First-principles data

| Crystal | Symmetry | Functional | Result |
|---|---|---|---|
| Ni3 Te2 | P2$_1$/m, No. 11 | r2SCAN meta-GGA | average Ni Bader charge 0.05 e; average Te Bader charge -0.08 e |
| Ag1 Mg1 O6 Pt2 | Cmmm, No. 65 | r2SCAN meta-GGA | average Ag Bader charge 0.96 e; average Mg Bader charge 1.77 e; average Pt Bader charge 1.60 e; average O Bader charge -0.99 e |